DFT results

Within B1WC, the C(Si) defect in reidite (O4SiZr) (substitution level 1/4) is found to have a calculated largest eigenvalue gap in the neighborhood of the Fermi level of 5.298 eV and a calculated HOMO-LUMO gap of 5.298 eV. In the lab, undoped O4SiZr (body-centred tetragonal, I41/amd) shows a band gap of 6.5 eV (approximate).
Within DFT (LDA), 2H-CuAlO2 in P63/mmc is found to have a calculated largest eigenvalue gap in the neighborhood of the Fermi level of 2.177 eV and a calculated HOMO-LUMO gap of 2.177 eV.
The Al(In) defect (site 3 of 3) in In3N7Sc4 in Imm2 (substitution level 1/6) was studied in DD-r²SCANH, where its calculated largest eigenvalue gap in the neighborhood of the Fermi level equals 2.287 eV and its calculated HOMO-LUMO gap equals 2.287 eV.
The Ti(Ta) defect in BiK4O12Ta3 in Im-3m (substitution level 1/6) was studied in BEEF-vdW, where its calculated largest eigenvalue gap in the neighborhood of the Fermi level equals 0.304 eV and its calculated HOMO-LUMO gap equals 0.000 eV.